Calculated properties

Zn9PdRh2 in P4/mmm, No. 123, neutral V_Pd, 48-atom host supercell
functional: r²SCAN+D3(BJ)-ATM
density of states within about 0.4 eV of the Fermi level: 0.342 states/eV per atom